formula  system  functional  remark  shortest pseudocubic lattice parameter [Å]  bpc (apc ≤ bpc ≤ cpc) [Å]  longest edge of the pseudocubic cell [Å]
antipolar orthorhombic (Pbca) HfO2 with Si on 6.25% of the cation sites  clamped to the polar phase's (111) plane at -3% biaxial strain, in its own lowest orientation, one quasi-random Hf30Si2O64 cell  LDA  not checked against measurements  4.881  4.930  5.106
P42/nmc tetragonal HfO2, Ca on 6.25% of cation sites, compensating O vacancies on 3.12% of O sites  epitaxial constraint: polar phase (001), biaxial strain +2%, orientation of lowest energy for this phase, 1 SQS, Hf30Ca2O62  PBEsol  not checked against measurements; the tetragonal cell is distorted, and is tetragonal only on average  5.023  5.122  5.343
monoclinic P21/c HfO2 with 6.25% cation-site Pr doping and 1.56% of O sites vacant for charge compensation  fully relaxed Hf30Pr2O63 supercell, one special quasi-random structure  LDA  not checked against measurements  5.072  5.178  5.226
Ge-doped monoclinic ZrO2 (P21/c) with 12.5% of cation sites substituted  fully relaxed Zr28Ge4O64 supercell, one special quasi-random structure  HSE06  not checked against measurements; the monoclinic phase is strongly distorted  5.107  5.112  5.358
tetragonal (P42/nmc) ZrO2 with uncompensated vacancies on 6.25% of the O sites  stress-free, Zr32O60 cell  LDA  not checked against measurements  5.020  5.020  5.091
antipolar orthorhombic Pbca ZrO2 with a carbon cation fraction of 6.25%  fully relaxed Zr30C2O64 supercell, one special quasi-random structure  LDA  not checked against measurements  5.003  5.040  5.196
nonpolar orthorhombic Pbcn polymorph of HfO2 at an Ce cation fraction of 6.25%  epitaxial constraint: polar phase (001), biaxial strain -2%, orientation of lowest energy for this phase, 1 SQS, Hf30Ce2O64  r2SCAN+rVV10  not checked against measurements  4.945  5.147  5.721
monoclinic (P21/c) HfO2 with Sr on 3.12% of the cation sites and compensating vacancies on 1.56% of the O sites  clamped to the polar phase's (111) plane at -1% biaxial strain, in its own lowest orientation, one quasi-random Hf31SrO63 cell  r2SCAN  not checked against measurements; the monoclinic phase is strongly distorted  5.060  5.164  5.394
Bi-doped antipolar orthorhombic Pbca HfO2 with 6.25% Bi on the cation sites and 1.56% charge-compensating O vacancies on the O sites  fully relaxed Hf30Bi2O63 supercell, one special quasi-random structure  PBEsol  not checked against measurements  5.007  5.082  5.247
tetragonal (P42/nmc) Hf0.5Zr0.5O2 co-doped with 3.12 at.% Al and 3.12 at.% Ta (cation basis)  fully relaxed Hf15Zr15AlTaO64 supercell, one special quasi-random structure  HSE06  not checked against measurements; the tetragonal cell is distorted, and is tetragonal only on average  5.063  5.070  5.207
antipolar orthorhombic (Pbca) ZrO2 with Co on 6.25% of the cation sites and compensating vacancies on 3.12% of the O sites  stress-free, one quasi-random Zr30Co2O62 cell  LDA  not checked against measurements  4.974  5.045  5.194
antipolar ZrO2 (orthorhombic, Pbca, No. 61) with site occupancies of 6.25% Gd (cation) and 3.12% F (anion)  fully relaxed Zr30Gd2O62F2 supercell, one special quasi-random structure  PBEsol  not checked against measurements  5.044  5.101  5.268
polar orthorhombic (Pca21) ZrO2 with Mg on 3.12% of the cation sites and compensating vacancies on 1.56% of the O sites  epitaxial constraint: polar phase (111), biaxial strain 0%, orientation of lowest energy for this phase, 1 SQS, Zr31MgO63  PBEsol  not checked against measurements  5.054  5.079  5.250
antipolar orthorhombic (Pbca) ZrO2 with Pb on 3.12% of the cation sites and compensating vacancies on 1.56% of the O sites  stress-free, one quasi-random Zr31PbO63 cell  PBEsol  not checked against measurements  5.017  5.093  5.263
dual cation-doped m-HfO2 (P21/c) with La on 6.25% and Sc on 6.25% of cation sites and charge-compensating vacancies on 3.12% of O sites  fully relaxed Hf28La2Sc2O62 supercell, one special quasi-random structure  r2SCAN  not checked against measurements  5.153  5.203  5.299
monoclinic P21/c Hf0.5Zr0.5O2 with 6.25% cation-site Sc doping and 1.56% of O sites vacant for charge compensation  epitaxial constraint: polar phase (001), biaxial strain +1%, orientation of lowest energy for this phase, 1 SQS, Hf15Zr15Sc2O63  PBEsol  not checked against measurements  5.084  5.239  5.285
t-phase ZrO2 (space group P42/nmc) with 6.25 cation% Si  epitaxial constraint: polar phase (111), biaxial strain -1%, orientation of lowest energy for this phase, 1 SQS, Zr30Si2O64  LDA  not checked against measurements  5.008  5.012  5.160
monoclinic (P21/c) ZrO2 with Ti on 6.25% of the cation sites  clamped to the polar phase's (111) plane at -1% biaxial strain, in its own lowest orientation, one quasi-random Zr30Ti2O64 cell  r2SCAN  not checked against measurements; the monoclinic phase is strongly distorted  5.075  5.179  5.399
tetragonal (P42/nmc) ZrO2 with Al on 6.25% of the cation sites and V on 6.25% of the cation sites  stress-free, one quasi-random Zr28Al2V2O64 cell  LDA  not checked against measurements; the tetragonal cell is distorted, and is tetragonal only on average  5.019  5.032  5.139
tetragonal (P42/nmc) Hf0.5Zr0.5O2 co-doped with 3.12 at.% Ge and 3.12 at.% Ti (cation basis)  fully relaxed Hf15Zr15GeTiO64 supercell, one special quasi-random structure  PBEsol  not checked against measurements  5.048  5.051  5.185
P42/nmc tetragonal ZrO2, Gd on 12.5% of cation sites, compensating O vacancies on 3.12% of O sites  fully relaxed Zr28Gd4O62 supercell, one special quasi-random structure  r2SCAN+rVV10  not checked against measurements  5.139  5.140  5.168
t-phase (P42/nmc) Hf0.75Zr0.25O2 with an uncompensated O-vacancy concentration of 4.69% of O sites  fully relaxed Hf24Zr8O61 supercell, one special quasi-random structure  PBEsol  not checked against measurements  5.041  5.047  5.151
monoclinic (P21/c) HfO2 with N on 3.12% of the anion sites and compensating vacancies on 1.56% of the O sites  clamped to the polar phase's (001) plane at +2% biaxial strain, in its own lowest orientation, Hf32O61N2 cell  r2SCAN+rVV10  not checked against measurements  5.120  5.122  5.332
tetragonal (P42/nmc) HfO2 with Zr on 50% of the cation sites  stress-free, one quasi-random Hf16Zr16O64 cell  PBEsol  -  5.057  5.057  5.173
Ga-doped antipolar orthorhombic Pbca Hf0.5Zr0.5O2 with 6.25% Ga on the cation sites and 1.56% charge-compensating O vacancies on the O sites  epitaxial constraint: polar phase (111), biaxial strain +2%, orientation of lowest energy for this phase, 1 SQS, Hf15Zr15Ga2O63  LDA  not checked against measurements  5.003  5.054  5.212
P42/nmc tetragonal Hf0.5Zr0.5O2, Sm on 12.5% of cation sites, compensating O vacancies on 3.12% of O sites  fully relaxed Hf14Zr14Sm4O62 supercell, one special quasi-random structure  r2SCAN  not checked against measurements; the tetragonal cell is distorted, and is tetragonal only on average; nearer to cubic than to tetragonal  5.144  5.161  5.163
Ti-doped monoclinic HfO2 (P21/c) with 6.25% of cation sites substituted  epitaxial constraint: polar phase (111), biaxial strain -3%, orientation of lowest energy for this phase, 1 SQS, Hf30Ti2O64  r2SCAN  not checked against measurements; the monoclinic phase is strongly distorted  5.008  5.126  5.335
antipolar Pbca phase of Hf0.5Zr0.5O2 with 12.5% of the cations replaced by Gd, another 6.25% by Si and 3.12% of the O atoms removed for charge compensation  fully relaxed Hf13Zr13Gd4Si2O62 supercell, one special quasi-random structure  r2SCAN  not checked against measurements  5.092  5.126  5.220
monoclinic P21/c HfO2 with 6.25% cation-site Er doping and 1.56% of O sites vacant for charge compensation  epitaxial constraint: polar phase (111), biaxial strain 0%, orientation of lowest energy for this phase, 1 SQS, Hf30Er2O63  LDA  not checked against measurements; the monoclinic phase is strongly distorted  5.033  5.129  5.315
polar orthorhombic (Pca21) HfO2 with Al on 6.25% of the cation sites and compensating vacancies on 1.56% of the O sites  clamped to the polar phase's (111) plane at 0% biaxial strain, in its own lowest orientation, one quasi-random Hf30Al2O63 cell  r2SCAN+rVV10  not checked against measurements  4.998  5.023  5.227
La-doped antipolar orthorhombic Pbca Hf0.5Zr0.5O2 with 12.5% La on the cation sites and 3.12% charge-compensating O vacancies on the O sites  fully relaxed Hf14Zr14La4O62 supercell, one special quasi-random structure  r2SCAN+rVV10  not checked against measurements  5.076  5.160  5.293
dual cation-doped m-ZrO2 (P21/c) with Gd on 6.25% and Ti on 3.12% of cation sites and charge-compensating vacancies on 1.56% of O sites  fully relaxed Zr29Gd2TiO63 supercell, one special quasi-random structure  HSE06  not checked against measurements  5.179  5.209  5.331